Computed values

| Compound | Space group | Case | Method | Remark | Highest zone-center phonon [cm⁻¹] |
|---|---|---|---|---|---|
| In5B2AsSb6 | R3m, No. 160 | - | PET-OMAD-S (machine-learned potential) | without LO-TO splitting | 569 |
| HfSnO4 | Cmmm, No. 65 | under biaxial strain of -4.5% in the (001) plane | PBEsol | without LO-TO splitting | 843 |
| Cd3Zn2Se2Te3 | R3m | -1.5% biaxial strain in the (0001) plane | Stillinger-Weber (force field) | without LO-TO splitting | 297 |
| CsIrS2 | P-3m1, No. 164 | - | r2SCAN | without LO-TO splitting | 342 |
| ordered Cd0.5Hg0.25Zn0.25Se0.75S0.25 | Pmm2, No. 25 | under biaxial strain of -1.2% in the (001) plane | r2SCAN | without LO-TO splitting | 269 |
| TiPtHg | P4/nmm, No. 129 | - | HSE06 | without LO-TO splitting | 266 |
| KNa2Au3SbP | R3m, No. 160 | - | HSE06 | without LO-TO splitting | 333 |
| NaAg3ZrSe4 | P-43m | - | r2SCAN | without LO-TO splitting | 269 |
| LiCdBiF6 | P3, No. 143 | - | r2SCAN | without LO-TO splitting | 426 |
| YTeF | P63mc | - | PBEsol | without LO-TO splitting | 284 |
| La2Sc2Sn2N | I4/mmm, No. 139 | - | PET-MAD-S 1.6 (machine-learned potential) | without LO-TO splitting | 317 |
| Ba3AsBr3 | Pm-3m, No. 221 | at the lattice parameters of Sr3AsBr3 | r²SCAN+D3(BJ) | without LO-TO splitting | 174 |